Calculated properties

At the GGA-PBEsol level, the Pt_In defect in bixbyite In2O3 (+1 charge state, on the S6 indium site) shows a d(Pt–O) for the 6 closest O atoms of 2.03 Å and a stretching force constant between platinum and each of its 6 nearest oxygen atoms of 9.9 eV/Å².
At the GGA-PBEsol level, the Pt_Ga defect in β-Ga2O3 (defect with net charge +1 on a six-coordinate (octahedral) Ga site) shows a d(Pt–O) for the 4 closest O atoms of 2.00 Å, a stretching force constant between platinum and each of its 4 nearest oxygen atoms of 13.8 eV/Å², a platinum–oxygen separation for the 5th to 6th closest neighbouring oxygen atoms of 2.03 Å and a Pt–O stretching force constant for the 5th to 6th nearest O atoms of 11.4 eV/Å².